Computed values

compound & functional & remark & log₁₀ of the forward rate constant k$_f$ (s⁻¹) at 200 °C & log₁₀ of the forward rate constant k$_f$ (s⁻¹) at 300 °C & log₁₀ of the forward rate constant k$_f$ (s⁻¹) at 400 °C & log10 of the reverse rate constant in s⁻¹ at 300 °C, per site at unit coverages \\
\hline
the reaction Ru(C2H5)(CO)* → Ru(CO)* + C2H5* on Ru(0001) & harmonic transition-state theory on optB88-vdW//rev-vdW-DF2 & the same calculation in rev-vdW-DF2 missed its lab check on barriers & 7.5 & 8.5 & 9.2 & 10.5 \\